Computed values

formula; symmetry; theory; result
LaPt₂Hg₂; I4/mmm; r²SCAN; "highest vibration at Γ, without the longitudinal shift 164 cm⁻¹; lowest optical vibration 47 cm⁻¹; frequency of La in step with its own copies 67 cm⁻¹"
Ca4PH3I2; R-3m; r²SCAN; formation energy -1.21 eV/atom